Calculated properties

(101)-oriented Tl2Pd surface (I4/mcm), slab thickness = 10.9 Å by SG4 (remark: doubtful: it includes the strain energy of another functional's geometry) => surface energy 0.65 J/m²
(010)-oriented LaO2 surface (Immm), slab thickness = 13.2 Å by SevenNet-0+D3(BJ) (machine-learned potential) => surface energy 0.72 J/m²